{"formula": "Ta3PdAu", "sg": "I4mm, no. 107", "case": "197Au Mössbauer spectrum", "xc": "r2SCAN", "ΔEQ(Au) [mm/s]": -1.29, "main component Vzz of the EFG tensor at Au [×10²¹ V/m²]": -12.2, "η of the EFG at Au": 0.00}
{"formula": "Sr3AuIn3", "sg": "C2/m, no. 12", "case": "197Au Mössbauer spectrum", "xc": "r2SCAN", "ΔEQ(Au) [mm/s]": -2.17, "main component Vzz of the EFG tensor at Au [×10²¹ V/m²]": -20.5, "η of the EFG at Au": 0.04}
{"formula": "Sc4AuZn3", "sg": "P4/mmm, no. 123", "case": "197Au Mössbauer spectrum", "xc": "r2SCAN", "ΔEQ(Au) [mm/s]": 0.10, "main component Vzz of the EFG tensor at Au [×10²¹ V/m²]": 0.99, "η of the EFG at Au": 0.00}
{"formula": "IrCuZn4", "sg": "Cmcm, no. 63", "case": "193Ir Mössbauer spectrum", "xc": "r2SCAN", "ΔEQ(Ir) [mm/s]": -0.55, "main component Vzz of the EFG tensor at Ir [×10²¹ V/m²]": -3.34, "η of the EFG at Ir": 0.65}
{"formula": "Tm5Ir2", "sg": "C2/c, no. 15", "case": "193Ir Mössbauer spectrum", "xc": "r2SCAN", "ΔEQ(Ir) [mm/s]": 3.25, "main component Vzz of the EFG tensor at Ir [×10²¹ V/m²]": 20.4, "η of the EFG at Ir": 0.46}
{"formula": "Ni2IrSn", "sg": "P4/mmm, no. 123", "case": "193Ir Mössbauer spectrum", "xc": "r2SCAN", "ΔEQ(Ir) [mm/s]": -2.68, "main component Vzz of the EFG tensor at Ir [×10²¹ V/m²]": -17.4, "η of the EFG at Ir": 0.00}
{"formula": "VIr2Al8", "sg": "Immm, no. 71", "case": "193Ir Mössbauer spectrum", "xc": "r2SCAN", "ΔEQ(Ir) [mm/s]": -2.84, "main component Vzz of the EFG tensor at Ir [×10²¹ V/m²]": -18.0, "η of the EFG at Ir": 0.37}
{"formula": "Sr2Ir", "sg": "C2/m", "case": "193Ir Mössbauer spectrum", "xc": "r2SCAN", "ΔEQ(Ir) [mm/s]": 0.83, "main component Vzz of the EFG tensor at Ir [×10²¹ V/m²]": 4.73, "η of the EFG at Ir": 0.95}
{"formula": "Y3Mg3IrCuAu", "sg": "P-6, no. 174", "case": "197Au Mössbauer spectrum", "xc": "r2SCAN", "ΔEQ(Au) [mm/s]": 1.62, "main component Vzz of the EFG tensor at Au [×10²¹ V/m²]": 15.3, "η of the EFG at Au": 0.00}
{"formula": "TlAuHfTe3", "sg": "P2_1/m, no. 11", "case": "197Au Mössbauer spectrum", "xc": "r²SCAN+rVV10", "ΔEQ(Au) [mm/s]": 0.43, "main component Vzz of the EFG tensor at Au [×10²¹ V/m²]": 3.77, "η of the EFG at Au": 0.72}
{"formula": "Ti3Ir2Au", "sg": "P4/mmm", "case": "197Au Mössbauer spectrum", "xc": "r2SCAN", "ΔEQ(Au) [mm/s]": -0.38, "main component Vzz of the EFG tensor at Au [×10²¹ V/m²]": -3.63, "η of the EFG at Au": 0.00}
{"formula": "Sc2Ir2Ga", "sg": "Immm, no. 71", "case": "193Ir Mössbauer spectrum", "xc": "r2SCAN", "ΔEQ(Ir) [mm/s]": -6.89, "main component Vzz of the EFG tensor at Ir [×10²¹ V/m²]": -40.2, "η of the EFG at Ir": 0.84}
{"formula": "Ba2AgAu", "sg": "Pmc2_1, no. 26", "case": "197Au Mössbauer spectrum", "xc": "r2SCAN", "ΔEQ(Au) [mm/s]": 1.52, "main component Vzz of the EFG tensor at Au [×10²¹ V/m²]": 13.5, "η of the EFG at Au": 0.60}
{"formula": "SrAuAl3", "sg": "I4mm, no. 107", "case": "197Au Mössbauer spectrum", "xc": "r2SCAN", "ΔEQ(Au) [mm/s]": -0.77, "main component Vzz of the EFG tensor at Au [×10²¹ V/m²]": -7.27, "η of the EFG at Au": 0.00}
{"formula": "IrPd2Sb6", "sg": "P-31m, no. 162", "case": "193Ir Mössbauer spectrum", "xc": "r2SCAN", "ΔEQ(Ir) [mm/s]": -1.28, "main component Vzz of the EFG tensor at Ir [×10²¹ V/m²]": -8.29, "η of the EFG at Ir": 0.00}
{"formula": "Cs4AgAuAs2", "sg": "C2/m, no. 12", "case": "197Au Mössbauer spectrum", "xc": "r²SCAN+rVV10", "ΔEQ(Au) [mm/s]": -5.58, "main component Vzz of the EFG tensor at Au [×10²¹ V/m²]": -52.6, "η of the EFG at Au": 0.01}
{"formula": "SrAuScS3", "sg": "P21/m", "case": "197Au Mössbauer spectrum", "xc": "r2SCAN", "ΔEQ(Au) [mm/s]": 2.76, "main component Vzz of the EFG tensor at Au [×10²¹ V/m²]": 25.5, "η of the EFG at Au": 0.35}
{"formula": "AuGa5Te8", "sg": "P-42m", "case": "197Au Mössbauer spectrum", "xc": "r²SCAN+rVV10", "ΔEQ(Au) [mm/s]": -0.24, "main component Vzz of the EFG tensor at Au [×10²¹ V/m²]": -2.28, "η of the EFG at Au": 0.00}
{"formula": "LaAuIn6", "sg": "P4/mmm, no. 123", "case": "197Au Mössbauer spectrum", "xc": "r2SCAN", "ΔEQ(Au) [mm/s]": 0.62, "main component Vzz of the EFG tensor at Au [×10²¹ V/m²]": 5.87, "η of the EFG at Au": 0.00}
{"formula": "Y2FeIrAl4", "sg": "Amm2, no. 38", "case": "193Ir Mössbauer spectrum", "xc": "r2SCAN", "ΔEQ(Ir) [mm/s]": 0.88, "main component Vzz of the EFG tensor at Ir [×10²¹ V/m²]": 5.49, "η of the EFG at Ir": 0.49}
{"formula": "Zr2Rh3Au", "sg": "P-3m1, no. 164", "case": "197Au Mössbauer spectrum", "xc": "r2SCAN", "ΔEQ(Au) [mm/s]": -0.65, "main component Vzz of the EFG tensor at Au [×10²¹ V/m²]": -6.10, "η of the EFG at Au": 0.00}
{"formula": "Y2Co2IrB6", "sg": "Cmmm, no. 65", "case": "193Ir Mössbauer spectrum", "xc": "r2SCAN", "ΔEQ(Ir) [mm/s]": -4.56, "main component Vzz of the EFG tensor at Ir [×10²¹ V/m²]": -27.9, "η of the EFG at Ir": 0.61}
{"formula": "ZnIrCl6", "sg": "C2", "case": "193Ir Mössbauer spectrum", "xc": "r²SCAN+rVV10", "ΔEQ(Ir) [mm/s]": 0.64, "main component Vzz of the EFG tensor at Ir [×10²¹ V/m²]": 4.18, "η of the EFG at Ir": 0.01}
{"formula": "Ir(SH)Se", "sg": "P3m1, no. 156", "case": "193Ir Mössbauer spectrum", "xc": "r²SCAN+rVV10", "ΔEQ(Ir) [mm/s]": 2.06, "main component Vzz of the EFG tensor at Ir [×10²¹ V/m²]": 13.3, "η of the EFG at Ir": 0.00}
{"formula": "CaMgIr4", "sg": "F-43m, no. 216", "case": "193Ir Mössbauer spectrum", "xc": "r2SCAN", "ΔEQ(Ir) [mm/s]": -2.77, "main component Vzz of the EFG tensor at Ir [×10²¹ V/m²]": -18.0, "η of the EFG at Ir": 0.00}
{"formula": "La2RhAgAu", "sg": "P2_1/m, no. 11", "case": "197Au Mössbauer spectrum", "xc": "r2SCAN", "ΔEQ(Au) [mm/s]": -2.43, "main component Vzz of the EFG tensor at Au [×10²¹ V/m²]": -21.5, "η of the EFG at Au": 0.63}
{"formula": "BaMg3Au", "sg": "P2_1/m, no. 11", "case": "197Au Mössbauer spectrum", "xc": "r2SCAN", "ΔEQ(Au) [mm/s]": 2.60, "main component Vzz of the EFG tensor at Au [×10²¹ V/m²]": 21.6, "η of the EFG at Au": 0.94}
{"formula": "RuIr2", "sg": "P-3m1, no. 164", "case": "193Ir Mössbauer spectrum", "xc": "r2SCAN", "ΔEQ(Ir) [mm/s]": 0.22, "main component Vzz of the EFG tensor at Ir [×10²¹ V/m²]": 1.42, "η of the EFG at Ir": 0.00}
{"formula": "Ag4Au2Sn3", "sg": "C2/m, no. 12", "case": "197Au Mössbauer spectrum", "xc": "r2SCAN", "ΔEQ(Au) [mm/s]": 1.34, "main component Vzz of the EFG tensor at Au [×10²¹ V/m²]": 12.7, "η of the EFG at Au": 0.05}
{"formula": "NiIr2Sn4", "sg": "R-3m, no. 166", "case": "193Ir Mössbauer spectrum", "xc": "r2SCAN", "ΔEQ(Ir) [mm/s]": -3.07, "main component Vzz of the EFG tensor at Ir [×10²¹ V/m²]": -19.9, "η of the EFG at Ir": 0.00}
{"formula": "Sc5IrAl4", "sg": "P4/mmm", "case": "193Ir Mössbauer spectrum", "xc": "r2SCAN", "ΔEQ(Ir) [mm/s]": -1.90, "main component Vzz of the EFG tensor at Ir [×10²¹ V/m²]": -12.3, "η of the EFG at Ir": 0.00}
{"formula": "CaHfNbIr2", "sg": "I-4m2", "case": "193Ir Mössbauer spectrum", "xc": "r2SCAN", "ΔEQ(Ir) [mm/s]": -3.69, "main component Vzz of the EFG tensor at Ir [×10²¹ V/m²]": -23.7, "η of the EFG at Ir": 0.22}